{"compound": "gaseous Zn(OEt)2", "system": "name: diethoxozinc", "method": "binary-encounter-Bethe (BEB) theory on Hartree-Fock orbitals with an ωB97M-V threshold", "remark": "not checked against measurements", "electron collisional ionisation rate coefficient in a Maxwellian plasma with kT_e = 2 eV [m³/s]": 2.4e-16, "electron collisional ionisation rate coefficient in a Maxwellian plasma with kT_e = 3 eV [m³/s]": 2.2e-15, "electron collisional ionisation rate coefficient in a Maxwellian plasma with kT_e = 5 eV [m³/s]": 1.6e-14, "electron collisional ionisation rate coefficient in a Maxwellian plasma with kT_e = 10 eV [m³/s]": 9.3e-14}
{"compound": "gaseous GaBrI", "system": "name: bromoiodogallium", "method": "binary-encounter-Bethe (BEB) theory on Hartree-Fock orbitals with an ωB97M-V threshold", "remark": "not checked against measurements", "electron collisional ionisation rate coefficient in a Maxwellian plasma with kT_e = 2 eV [m³/s]": 5.7e-16, "electron collisional ionisation rate coefficient in a Maxwellian plasma with kT_e = 3 eV [m³/s]": 4.2e-15, "electron collisional ionisation rate coefficient in a Maxwellian plasma with kT_e = 5 eV [m³/s]": 2.4e-14, "electron collisional ionisation rate coefficient in a Maxwellian plasma with kT_e = 10 eV [m³/s]": 1.1e-13}
{"compound": "gaseous CF3CHO", "system": "name: trifluoroacetaldehyde", "method": "binary-encounter-Bethe (BEB) theory on Hartree-Fock orbitals with an ωB97M-V threshold", "remark": "not checked against measurements", "electron collisional ionisation rate coefficient in a Maxwellian plasma with kT_e = 2 eV [m³/s]": 3.3e-17, "electron collisional ionisation rate coefficient in a Maxwellian plasma with kT_e = 3 eV [m³/s]": 3.7e-16, "electron collisional ionisation rate coefficient in a Maxwellian plasma with kT_e = 5 eV [m³/s]": 3.5e-15, "electron collisional ionisation rate coefficient in a Maxwellian plasma with kT_e = 10 eV [m³/s]": 2.7e-14}
{"compound": "gaseous ScF2", "system": "name: scandium difluoride", "method": "binary-encounter-Bethe (BEB) theory on Hartree-Fock orbitals with an ωB97M-V threshold", "remark": "not checked against measurements; Hartree-Fock's electronic state may differ from DFT's", "electron collisional ionisation rate coefficient in a Maxwellian plasma with kT_e = 2 eV [m³/s]": 5.7e-16, "electron collisional ionisation rate coefficient in a Maxwellian plasma with kT_e = 3 eV [m³/s]": 2.5e-15, "electron collisional ionisation rate coefficient in a Maxwellian plasma with kT_e = 5 eV [m³/s]": 1e-14, "electron collisional ionisation rate coefficient in a Maxwellian plasma with kT_e = 10 eV [m³/s]": 4e-14}
{"compound": "gaseous GaMePh", "system": "name: methyl(phenyl)gallium", "method": "binary-encounter-Bethe (BEB) theory on Hartree-Fock orbitals with an ωB97M-V threshold", "remark": "not checked against measurements", "electron collisional ionisation rate coefficient in a Maxwellian plasma with kT_e = 2 eV [m³/s]": 1e-15, "electron collisional ionisation rate coefficient in a Maxwellian plasma with kT_e = 3 eV [m³/s]": 5.9e-15, "electron collisional ionisation rate coefficient in a Maxwellian plasma with kT_e = 5 eV [m³/s]": 3.1e-14, "electron collisional ionisation rate coefficient in a Maxwellian plasma with kT_e = 10 eV [m³/s]": 1.4e-13}
{"compound": "gaseous NiCp", "system": "name: (cyclopentadienyl)nickel", "method": "binary-encounter-Bethe (BEB) theory on Hartree-Fock orbitals with an ωB97M-V threshold", "remark": "not checked against measurements; Hartree-Fock's electronic state may differ from DFT's", "electron collisional ionisation rate coefficient in a Maxwellian plasma with kT_e = 2 eV [m³/s]": 1e-15, "electron collisional ionisation rate coefficient in a Maxwellian plasma with kT_e = 3 eV [m³/s]": 5.2e-15, "electron collisional ionisation rate coefficient in a Maxwellian plasma with kT_e = 5 eV [m³/s]": 2.5e-14, "electron collisional ionisation rate coefficient in a Maxwellian plasma with kT_e = 10 eV [m³/s]": 1.1e-13}
{"compound": "gaseous CH2FCH2", "system": "name: 2-fluoroethyl radical", "method": "binary-encounter-Bethe (BEB) theory on Hartree-Fock orbitals with an ωB97M-V threshold", "remark": "not checked against measurements", "electron collisional ionisation rate coefficient in a Maxwellian plasma with kT_e = 2 eV [m³/s]": 1.2e-16, "electron collisional ionisation rate coefficient in a Maxwellian plasma with kT_e = 3 eV [m³/s]": 8.5e-16, "electron collisional ionisation rate coefficient in a Maxwellian plasma with kT_e = 5 eV [m³/s]": 5.6e-15, "electron collisional ionisation rate coefficient in a Maxwellian plasma with kT_e = 10 eV [m³/s]": 3.3e-14}
{"compound": "gaseous Si(OMe)4", "system": "name: tetramethoxysilane", "method": "binary-encounter-Bethe (BEB) theory on Hartree-Fock orbitals with an ωB97M-V threshold", "remark": "not checked against measurements", "electron collisional ionisation rate coefficient in a Maxwellian plasma with kT_e = 2 eV [m³/s]": 2.2e-16, "electron collisional ionisation rate coefficient in a Maxwellian plasma with kT_e = 3 eV [m³/s]": 2.2e-15, "electron collisional ionisation rate coefficient in a Maxwellian plasma with kT_e = 5 eV [m³/s]": 1.7e-14, "electron collisional ionisation rate coefficient in a Maxwellian plasma with kT_e = 10 eV [m³/s]": 1.1e-13}
{"compound": "gaseous SbOCl2", "system": "name: dichlorooxoantimony", "method": "binary-encounter-Bethe (BEB) theory on Hartree-Fock orbitals with an ωB97M-V threshold", "remark": "not checked against measurements", "electron collisional ionisation rate coefficient in a Maxwellian plasma with kT_e = 2 eV [m³/s]": 1.7e-16, "electron collisional ionisation rate coefficient in a Maxwellian plasma with kT_e = 3 eV [m³/s]": 1.7e-15, "electron collisional ionisation rate coefficient in a Maxwellian plasma with kT_e = 5 eV [m³/s]": 1.3e-14, "electron collisional ionisation rate coefficient in a Maxwellian plasma with kT_e = 10 eV [m³/s]": 7.2e-14}
{"compound": "gaseous IrCp", "system": "name: (cyclopentadienyl)iridium", "method": "binary-encounter-Bethe (BEB) theory on Hartree-Fock orbitals with an ωB97M-V threshold", "remark": "not checked against measurements; Hartree-Fock's electronic state may differ from DFT's", "electron collisional ionisation rate coefficient in a Maxwellian plasma with kT_e = 2 eV [m³/s]": 1.4e-15, "electron collisional ionisation rate coefficient in a Maxwellian plasma with kT_e = 3 eV [m³/s]": 7.4e-15, "electron collisional ionisation rate coefficient in a Maxwellian plasma with kT_e = 5 eV [m³/s]": 3.4e-14, "electron collisional ionisation rate coefficient in a Maxwellian plasma with kT_e = 10 eV [m³/s]": 1.4e-13}
{"compound": "gaseous RuCl2", "system": "name: ruthenium dichloride", "method": "binary-encounter-Bethe (BEB) theory on Hartree-Fock orbitals with an ωB97M-V threshold", "remark": "not checked against measurements; Hartree-Fock's electronic state may differ from DFT's", "electron collisional ionisation rate coefficient in a Maxwellian plasma with kT_e = 2 eV [m³/s]": 2.2e-16, "electron collisional ionisation rate coefficient in a Maxwellian plasma with kT_e = 3 eV [m³/s]": 2.1e-15, "electron collisional ionisation rate coefficient in a Maxwellian plasma with kT_e = 5 eV [m³/s]": 1.5e-14, "electron collisional ionisation rate coefficient in a Maxwellian plasma with kT_e = 10 eV [m³/s]": 7.7e-14}
{"compound": "gaseous In(MeCp)", "system": "name: (methylcyclopentadienyl)indium", "method": "binary-encounter-Bethe (BEB) theory on Hartree-Fock orbitals with an ωB97M-V threshold", "remark": "not checked against measurements", "electron collisional ionisation rate coefficient in a Maxwellian plasma with kT_e = 2 eV [m³/s]": 1.3e-15, "electron collisional ionisation rate coefficient in a Maxwellian plasma with kT_e = 3 eV [m³/s]": 7.1e-15, "electron collisional ionisation rate coefficient in a Maxwellian plasma with kT_e = 5 eV [m³/s]": 3.4e-14, "electron collisional ionisation rate coefficient in a Maxwellian plasma with kT_e = 10 eV [m³/s]": 1.4e-13}
{"compound": "gaseous InMe2Cl", "system": "name: chlorodimethylindium", "method": "binary-encounter-Bethe (BEB) theory on Hartree-Fock orbitals with an ωB97M-V threshold", "remark": "not checked against measurements", "electron collisional ionisation rate coefficient in a Maxwellian plasma with kT_e = 2 eV [m³/s]": 3e-16, "electron collisional ionisation rate coefficient in a Maxwellian plasma with kT_e = 3 eV [m³/s]": 2.6e-15, "electron collisional ionisation rate coefficient in a Maxwellian plasma with kT_e = 5 eV [m³/s]": 1.7e-14, "electron collisional ionisation rate coefficient in a Maxwellian plasma with kT_e = 10 eV [m³/s]": 9.1e-14}
{"compound": "gaseous Si(NMe2)(OMe)2", "system": "name: (dimethylamido)dimethoxosilicon", "method": "binary-encounter-Bethe (BEB) theory on Hartree-Fock orbitals with an ωB97M-V threshold", "remark": "not checked against measurements", "electron collisional ionisation rate coefficient in a Maxwellian plasma with kT_e = 2 eV [m³/s]": 6.3e-16, "electron collisional ionisation rate coefficient in a Maxwellian plasma with kT_e = 3 eV [m³/s]": 3.8e-15, "electron collisional ionisation rate coefficient in a Maxwellian plasma with kT_e = 5 eV [m³/s]": 2.3e-14, "electron collisional ionisation rate coefficient in a Maxwellian plasma with kT_e = 10 eV [m³/s]": 1.2e-13}
{"compound": "gaseous Ta(iPr)F4", "system": "name: tetrafluoro(isopropyl)tantalum", "method": "binary-encounter-Bethe (BEB) theory on Hartree-Fock orbitals with an ωB97M-V threshold", "remark": "not checked against measurements; Hartree-Fock's electronic state may differ from DFT's", "electron collisional ionisation rate coefficient in a Maxwellian plasma with kT_e = 2 eV [m³/s]": 1.1e-16, "electron collisional ionisation rate coefficient in a Maxwellian plasma with kT_e = 3 eV [m³/s]": 1.2e-15, "electron collisional ionisation rate coefficient in a Maxwellian plasma with kT_e = 5 eV [m³/s]": 1e-14, "electron collisional ionisation rate coefficient in a Maxwellian plasma with kT_e = 10 eV [m³/s]": 6.9e-14}
{"compound": "gaseous BF3(PMe3)", "system": "name: trifluoro(trimethylphosphine)boron", "method": "binary-encounter-Bethe (BEB) theory on Hartree-Fock orbitals with an ωB97M-V threshold", "remark": "not checked against measurements", "electron collisional ionisation rate coefficient in a Maxwellian plasma with kT_e = 2 eV [m³/s]": 1.3e-16, "electron collisional ionisation rate coefficient in a Maxwellian plasma with kT_e = 3 eV [m³/s]": 1.3e-15, "electron collisional ionisation rate coefficient in a Maxwellian plasma with kT_e = 5 eV [m³/s]": 1.1e-14, "electron collisional ionisation rate coefficient in a Maxwellian plasma with kT_e = 10 eV [m³/s]": 7.6e-14}